Computed values

According to LDA, monoclinic NiGe [C2/m] (+1.5% biaxial strain in (001), no Poisson relaxation) has a density of states within about 0.2 eV of the Fermi level of 0.434 states/eV per atom.
According to HSE06, 21H-SiC (+1.5% equibiaxial strain in (0001)) has a calculated smallest direct gap of 3.684 eV. In experiments on unstrained SiC (cubic, F-43m), the smallest direct gap is 6.0 eV (300 K).
According to r²SCAN, C4H9N5 [C2/c] has a mean electron effective mass of 4.07 electron masses.
At the MS2 level, monoclinic C4H3Cl2NS [P21/c] (at p = 6 GPa) shows a hole mass (harmonic mean over directions) of 1.721 m_e.